DFT results

When ZrTiNbN3 (space group I4mm) is calculated with PET-OMat-S (machine-learned potential), the volume is 11.1 Å³ per atom.

We ran DFT-PBEsol on Mg4NbSbAs6 (space group Cm, no. 8) and found that its volume is 26.8 Å³ per atom.